Within HSE06, BiLa₂NaSeS (No. 164) is found to have a calculated least direct gap of 0.98 eV.